The metal atom (of those within 4 Å) whose 1s level changes most at an O vacancy (charge +2) in amorphous InGaZnO4 (cooled at 270 K/ps) was studied in LAK ΔSCF on r2SCAN geometries (remark: not checked against measurements; a learned potential made the glass; without the cell's charged background, about 0.2 eV higher per unit of positive charge; some sites aren't minima in HSE06; some sites include a lasting rearrangement of the glass), where its core-level In 3d binding-energy shift (relative to its element's mean in the defect-free film, mean over 13 sites where that is In) equals 0.44 eV, its core-level In 3d binding-energy shift (relative to its element's mean in the defect-free film, lowest of 13 sites where that is In) equals 0.04 eV, its core-level In 3d binding-energy shift (relative to its element's mean in the defect-free film, highest of 13 sites where that is In) equals 0.83 eV, its core-level In 3d binding-energy shift (relative to its element's mean in the defect-free film, mean over the 4 sites where it's bonded to 4 O) equals 0.59 eV and its core-level In 3d binding-energy shift (relative to its element's mean in the defect-free film, mean over the 7 sites where it's bonded to 5 O) equals 0.34 eV.